First-principles data

[binary-encounter-Bethe (BEB) theory on Hartree-Fock orbitals with an ωB97M-V threshold] gaseous Zn(OH), name: hydroxozinc (remark: not checked against measurements): maximum total ionisation cross section by electron impact = 4.87 Å², electron energy at the ionization cross section maximum = 88 eV
[scalar-relativistic MP2] free pair of neutral sulfur and mercury atoms, lowest electronic state found, head-on collision, vs. center-of-mass energy (remark: not checked against measurements): apsis of the collision at 1 eV = 1.886 angstrom, apsis of the collision at 3 eV = 1.764 angstrom, apsis of the collision at 10 eV = 1.567 angstrom, apsis of the collision at 30 eV = 1.341 angstrom, apsis of the collision at 100 eV = 1.073 angstrom, apsis of the collision at 300 eV = 0.843 angstrom
[PBEsol ΔSCF on r2SCAN+rVV10 geometries] InGaZnO4 (amorphous, bare surface), C atom (bonded to 3 H and Pt; one of 3 alike) of intact adsorbed Pt(MeCp)Me3, coverage = 0.86/nm2 (remark: its lab check passed, but had no case like this; one small patch, and a learned potential made the glass): C 1s XPS binding energy referred to the vacuum level of the surface before adsorption and calibrated to a single measured peak = 289.99 eV
[scalar-relativistic CCSD(T)] an isolated pair of neutral Y and Hf atoms, lowest electronic state found, relative to the separate atoms (remark: not checked against measurements; lacks spin-orbit coupling, which matters here): interatomic potential at 1.1 Å = 140.9 eV, interatomic potential at 1.2 Å = 91.29 eV, interatomic potential at 1.3 Å = 59.61 eV, interatomic potential at 1.4 Å = 39.05 eV, interatomic potential at 1.5 Å = 25.31 eV, interatomic potential at 1.6 Å = 16.15 eV
[scalar-relativistic r2SCAN] free pair of neutral niobium and rhodium atoms, zero of energy at infinitely separated atoms, lowest electronic state obtained (remark: not checked against measurements): interatomic potential at 0.3 Å = 10901.3 eV, interatomic potential at 0.35 Å = 7455.4 eV, interatomic potential at 0.4 Å = 5230.3 eV, interatomic potential at 0.45 Å = 3675.5 eV, interatomic potential at 0.5 Å = 2665.8 eV, interatomic potential at 0.6 Å = 1512.4 eV
[r2SCAN+rVV10] AlMe3 adsorbed on Cu(100), with half a layer of Cl in fourfold hollows (c(2×2)), adsorbed without dissociation, 0.99/nm²: adsorbate charge state from Bader charge analysis (net charge, electron gain negative) = 0.02 e, ΔΦ = 0.28 eV
[HSE06-D3(BJ)//r2SCAN+rVV10] adsorbate-free, SrO-terminated (001) slab of tetragonal SrTiO3, etch step HBr(g) → Br (on 2 Sr) + H (on 1 O) (HBr splitting its H-Br bond, starting over Sr and O), 1.21 nm^2 surface supercell (remark: not checked against measurements): reaction energy from the separated reactants to the product = -3.05 eV
[HSE] V_Te–O_Te vacancy–substitution complex, coplanar, in isolated monolayer 2H-MoTe2 (remark: such sites, shapes and spins missed their lab check): separation between the O atom and its closest neighbour, Mo, for q = -1 = 2.02 angstrom, Bader charge of the O atom in charge state -1 = -1.13 e, separation between the O atom and its closest neighbour, Mo, for q = -2 = 2.03 angstrom, Bader charge of the O atom in charge state -2 = -1.13 e
[ωB97M-V//ωB97X-D3(BJ)] GeCl2(NiPr2)⁻ + Cl dissociation channel of electron attachment to an isolated GeCl3(NiPr2) molecule (remark: not checked against measurements): thermochemical threshold E_th(0 K) = 0.71 eV
[transition-state theory on r2SCAN+rVV10] hydrogen-terminated silicon (111) with one Si-H bond per top-layer atom, etch step (*Si)3Si(NH2) + HF(g) → (*Si)2SiF(NH2) + *SiH (HF breaking the Si-Si back bond), supercell cross-section 1.15 nm² (remark: this method missed its lab check on barriers): decadic logarithm of the barrier-crossing frequency per vacant site in s⁻¹ from the gas at 1 Torr and 25 °C = -20.0, decadic logarithm of the barrier-crossing frequency per vacant site in s⁻¹ from the gas at 1 Torr and 250 °C = -10.4, decadic logarithm of the barrier-crossing frequency per vacant site in s⁻¹ from the gas at 1 Torr and 600 °C = -5.2, log10(k/s⁻¹) for barrier crossing from the adsorbed state at 25 °C = -18.3, log10(k/s⁻¹) for barrier crossing from the adsorbed state at 250 °C = -5.2, log10(k/s⁻¹) for barrier crossing from the adsorbed state at 600 °C = 1.9
[rev-vdW-DF2//r2SCAN+rVV10] Br-adsorbed NiSi(010) (10.6 atoms/nm² on the bare surface, Pnma setting with b shortest), removal of one surface atom as NiBr2(g), 1.13 nm^2 surface supercell (remark: not checked against measurements; a rebuilt layer, which a real surface needn't reach; an upper bound; the starting surface has a lower form): energy cost of removal at the easiest site found, with any ligands abstracted from the surface = 3.99 eV
[rev-vdW-DF2] the reaction Ni(CH2CHCH2)(Cp)* → Ni(CH2CHCH2)* + (Cp)* on Al/Ni-terminated NiAl(110) precovered with 12.8 Al per nm², 0.94 nm² cell (remark: DFT didn't follow the whole path): r(Ni···C) of the scissile bond in the transition structure = 2.06 angstrom, abs(ν_imag) at the TS, rigid slab = 70 1/cm, Bader charge on the adsorbate in the transition state (net) = -0.64 e, ZPE correction to the forward barrier = -0.07 eV
[ωB97M-V//ωB97X-D3(BJ)] the gas-phase dissociation InMe2(StBu)⁻ → InMe(StBu) + CH3⁻ (remark: not checked against measurements): energy change on dissociation at 0 K = 3.22 eV
[binary-encounter-Bethe (BEB) theory on Hartree-Fock orbitals with an ωB97M-V threshold] gaseous Ru(acac)2, name: bis(acetylacetonato)ruthenium (remark: not checked against measurements; Hartree-Fock's electronic state may differ from DFT's): total ionization cross section at an incident electron energy of 8 eV = 0.147 Å², total ionization cross section at an incident electron energy of 10 eV = 0.665 Å², total ionization cross section at an incident electron energy of 12 eV = 1.72 Å², total ionization cross section at an incident electron energy of 15 eV = 3.99 Å², total ionization cross section at an incident electron energy of 20 eV = 10.2 Å², total ionization cross section at an incident electron energy of 30 eV = 20.5 Å²
[vdW-DF2] HfCl4 on the bare niobium (110) surface, coverage 0.81 per nm², reacted: split into HfCl2 (on Nb) and 2 × Cl (on Nb), 2 Hf-Cl bonds opened (remark: the same calculation in r2SCAN+rVV10 missed its lab check; other products may be lower): adsorption energy with surface reaction, referenced to the gas-phase molecule (exothermic negative) = -1.92 eV
[transition-state theory with Eckart tunneling on ωB97M-V//ωB97X-D3(BJ)] metathesis reaction SiBr4 + SiH2Cl2 → SiBr3Cl + SiH2BrCl in the gas phase (remark: not checked against measurements): log10 k_HPL at 100 °C (k in cm³/molecule/s) = -40.1, log10 k_HPL at 200 °C (k in cm³/molecule/s) = -34.6, log10 k_HPL at 300 °C (k in cm³/molecule/s) = -31.0, log10 k_HPL at 400 °C (k in cm³/molecule/s) = -28.5